HfZrS2Te2 (P-3m1), +1% biaxial strain in the (0001) plane by rVV10 -> average DOS within approximately ±0.2 eV of the Fermi level 0.341 states/eV per atom, strain energy 1.974 meV/atom, mean in-plane stress σ∥ (positive = tensile) 1.141 GPa
SrZnSi (P63/mmc) by r²SCAN -> average DOS within approximately ±0.2 eV of the Fermi level 0.178 states/eV per atom
TaFeRh2 (P4/mmm), on the lattice of TaRuRh2 by BEEF-vdW -> average DOS within approximately ±0.2 eV of the Fermi level 0.866 states/eV per atom, ⟨vF⟩ 3.482 10⁵ m/s, spin polarisation near the Fermi level -29.27 %, maximum local spin moment 2.443 μ_B
SrPdZnGa (R3m) by LDA -> average DOS within approximately ±0.2 eV of the Fermi level 0.499 states/eV per atom, ⟨vF⟩ 5.121 10⁵ m/s
CaAg3Si2 (Cmmm) by HSEsol+SOC -> average DOS within approximately ±0.2 eV of the Fermi level 0.246 states/eV per atom
Ti2CuPd5 (I4/mmm), -3.6% biaxial strain in the (001) plane, other dimensions held by LDA -> average DOS within approximately ±0.2 eV of the Fermi level 1.244 states/eV per atom, maximum local spin moment 0.003 μ_B
Y4AgCd (P4/mmm) by SCAN+rVV10 -> average DOS within approximately ±0.2 eV of the Fermi level 1.611 states/eV per atom
MgAu5As (P4/mmm), on the lattice of MgPt5As by r2SCAN+D3(BJ) (remark: doubtful) -> average DOS within approximately ±0.2 eV of the Fermi level 0.246 states/eV per atom
Nb2MoZn (P4/mmm) by BEEF-vdW -> average DOS within approximately ±0.2 eV of the Fermi level 0.530 states/eV per atom
Mg2Pd2Al (Immm) by TASK -> average DOS within approximately ±0.2 eV of the Fermi level 0.332 states/eV per atom
Ca2Ag (I4/mcm) by HSE06 -> average DOS within approximately ±0.2 eV of the Fermi level 0.629 states/eV per atom, G_Hill 13.81 GPa, polycrystalline Young's modulus (Hill) 35.47 GPa, elastic tensor component C11 47.07 GPa, elastic tensor component C12 19.41 GPa, elastic tensor component C13 17.33 GPa
Cu2CdSnSeSTe2 (Cm) by SCAN -> average DOS within approximately ±0.2 eV of the Fermi level 0.042 states/eV per atom